Computed values

Calculations on Zn substituting for Au (site 2 of 4) in Au4AgCu2Sn5 (P3m1) (1 in 12) with HISS yield a N(E) within ~0.4 eV of E_F of 0.311 states/eV per atom.

With HSE06, we obtain for a Cs₂Cu₂SSe(010) slab (Amm2, #38) (8.0 Å thick) a computed energy gap of 1.28 eV.

With LDA, we obtain for Cs₄CuAg₃O₄ (Fmm2, #42) an electron band mass of 0.39 mₑ.

With PBEsol+DMFT, we obtain for a Cr₃Mn₄(001) slab (I4/mmm, #139) (9.7 Å thick) a computed energy gap of 0.00 eV.